{"compound": "PaTl2NaTe4", "space_group": "P2/m, No. 10", "method": "r2SCAN+rVV10", "electrons per atom (filled shells, Te 5s)": 1.7, "band centre from the valence band top (filled shells, Te 5s) [eV]": -10.54, "electrons per atom (filled shells, Te 5p)": 4.4, "band centre from the valence band top (filled shells, Te 5p) [eV]": -2.01}